| Compound | Symmetry | Method | Result | observed |
|---|---|---|---|---|
| K4N2O5 | Ccce | r2SCAN + spin-orbit coupling | Eg (r2SCAN+SOC) 0.20 eV | - |
| TiAgIn | Cmcm | DFT (r2SCAN) | shortest Ti–Ti bond length 2.86 angstrom; distance between the nearest silver and indium atoms 2.87 angstrom | - |
| Ba2CaS6U | P21/c | r2SCAN+rVV10 | absolute value of the nuclear quadrupole coupling constant of calcium 0.439 MHz; highest nuclear quadrupole resonance frequency of calcium 0.089 MHz; electric field gradient Vzz at U 3.09 ×10²¹ V/m²; ηQ(U) 0.25 | - |
| AlBa2S5Sc | Cmc21 | r2SCAN+rVV10 | Ba 5p electron count per atom (filled states) 6.0; VBM-referenced center of mass of the occupied Ba 5p partial DOS -11.54 eV; Sc 3d electron count per atom (filled states) 1.6; Al 3p electron count per atom (filled states) 1.7; S 3p electron count per atom (filled states) 5.1; VBM-referenced center of mass of the occupied S 3p partial DOS -1.59 eV | - |
| AgCaP | P4/nmm | DFT (r2SCAN) | calculated VBM–CBM gap 0.52 eV | - |
| In2SbP | I-42d | r2SCAN+rVV10 | bulk elastic modulus 57 GPa | - |
| NaTe3 | P-3c1 | r2SCAN+rVV10 | ΔHf -0.47 eV atom⁻¹ | formation enthalpy -0.5457 eV/atom |
| Pd4Ag3Bi | I4/mmm | DFT (r2SCAN) | colour parameter L* 80; a* value 2; CIELAB b* 1; C*ab 2 | - |